Simulation summary

## Tm2HgSe4 (No. 227)
r²SCAN+rVV10 results
splitting of the top two valence bands: 0.00 eV

## ordered KI0.25Br0.75 (No. 65)
r²SCAN+rVV10 results
conduction-band effective mass along a: 0.38 m_0
b-axis electron effective mass: 0.38 m_0
electron m* (∥ c): 0.39 m_0